DFT results

Within HSE06-D3(BJ)//r2SCAN+rVV10, the reaction O-Co(C5H5)* + H2O + H2O → O-Co(OH)* + CpH + H2O (co-reactant's ligand exchange; following O-H* + CoCp2 → O-Co(C5H5)* + CpH; the grafted Co is bonded to one O and one OH of the surface) on α-cristobalite SiO2(101) with 4.9 single silanols per nm² (1.63 nm² cell) (remark: not checked against measurements; the reference surface isn't in its lowest form; the reference surface relaxed to a lower form) is found to have a co-adsorption energy of both molecules before reaction (negative if bound) of -1.54 eV, a reaction energy (from the separated reactants to the separated products) of 0.52 eV, a reaction energy (from the separated reactants to the adsorbed products, before desorption) of -0.21 eV and a desorption energy of both gaseous products of 0.73 eV.